Computed values

CaCeFe2O6 [R32]; DFT (PBEsol); formation energy: -2.27 eV/atom
SnGeS2Se2 [P2/m]; PBE+D3(BJ); formation energy: -0.33 eV/atom
Cd2Hg2SeTe3 [Cm]; DFT (LDA) (remark: doubtful: it includes the strain energy of another functional's geometry); formation energy: -0.21 eV/atom
LaLuO3 [P-3m1]; SevenNet-0 (machine-learned potential); formation energy: -3.49 eV/atom